Calculated properties

At the rev-vdW-DF2 level, the reaction Rh(acac)(cod)* → Rh(CH3C(O)CHC(CH2)O)(cod)* + H* on Rh(211) precovered with 7.9 O per nm² (1.78 nm² cell, acac: acetylacetonate, cod: 1,5-cyclooctadiene) (remark: this method missed its lab check on clean surfaces' barriers; the clean surface was searched harder than the layer; it binds differently on the clean surface) shows a transition-state destabilization relative to the clean surface, both energies referenced to the gas (positive = less stable) of 2.86 eV. At the RPBE//rev-vdW-DF2 level, H2(ads) → 2 H(ads) on the Ru(10-15) surface with a preadsorbed Me-amd coverage of 2.4 nm⁻² (1.69 nm² cell, Me-amd: N,N'-dimethylacetamidinate) (remark: the clean surface's cell may differ in width) shows a transition-state destabilization relative to the clean surface, both energies referenced to the gas (positive = less stable) of 0.86 eV. At the r²SCAN+rVV10//rev-vdW-DF2 level, the surface step Ir(CH2CHCH2)3* + O* → Ir(CH2CHCH2)2(CH2CCH2)* + OH* on an Ir(111) slab carrying 5.0 preadsorbed O atoms per nm² (lateral cell area: 1.61 nm²) (remark: the same calculation in rev-vdW-DF2 missed its lab check on clean surfaces' barriers; the clean surface's cell may differ in width) shows a transition-state destabilization relative to the clean surface, both energies referenced to the gas (positive = less stable) of -0.04 eV. According to r²SCAN+rVV10//rev-vdW-DF2, the reaction MoO2(acac)2* → MoO2(acac)* + acac* on Mo(110) precovered with 9.1 NH per nm² (1.75 nm² cell, acac: acetylacetonate) (remark: the same calculation in rev-vdW-DF2 missed its lab check on clean surfaces' barriers; the layer has a lower arrangement that the search missed; the barrier may be too high, as the path starts above the reactants' lowest state; the layer rearranges into a higher form than its reference, and a lower one may exist; only an estimate, as no saddle converged) has a transition-state destabilization relative to the clean surface, both energies referenced to the gas (positive = less stable) of 3.58 eV. At the optB88-vdW//rev-vdW-DF2 level, the reaction Ti(N(CH3)2)3(Cp)* → Ti(cyclo[CCHCHCHCH])(N(CH3)2)3* + H* on Si-terminated C54-TiSi2(111) precovered with 4.4 I per nm² (1.82 nm² cell) (remark: the same calculation in rev-vdW-DF2 missed its lab check on clean surfaces' barriers; the layer rearranges into a higher form than its reference, and a lower one may exist; the clean surface was searched harder than the layer; it binds differently on the clean surface) shows a transition-state destabilization relative to the clean surface, both energies referenced to the gas (positive = less stable) of 0.45 eV. According to rev-vdW-DF2, the reaction Ni(dmap)2* → Ni(CH3N(CH3)CHCH(CH3)O)(dmap)* + H* on Ni/Si-terminated NiSi(111) precovered with 3.9 I per nm² (1.54 nm² cell, dmap: 1-dimethylamino-2-propoxide) (remark: this method missed its lab check on clean surfaces' barriers; the barrier may be far too high, as the path may not begin at the reactant's lowest pose; the layer rearranges into a higher form than its reference, and a lower one may exist; the clean surface was searched harder than the layer) has a transition-state destabilization relative to the clean surface, both energies referenced to the gas (positive = less stable) of 1.01 eV. According to rev-vdW-DF2, Si3H8* → SiH3SiH2SiH2* + H* on CoSi2(111), Si-terminated, 1.8 PF3 nm⁻² precoverage (lateral cell area: 1.12 nm²) (remark: this method missed its lab check on clean surfaces' barriers; the clean surface's value is doubtful; it binds differently on the clean surface) has a transition-state destabilization relative to the clean surface, both energies referenced to the gas (positive = less stable) of 0.12 eV. According to RPBE//rev-vdW-DF2, the reaction Mo((CH3)3CN)2(N(CH3)2)2* → Mo(CH3C(CH2)(CH3)N)((CH3)3CN)(N(CH3)2)2* + H* on Si-terminated tetragonal MoSi2(112) precovered with 4.8 H per nm² (lateral cell area: 1.65 nm²) (remark: it binds differently on the clean surface) has a transition-state destabilization relative to the clean surface, both energies referenced to the gas (positive = less stable) of 0.62 eV.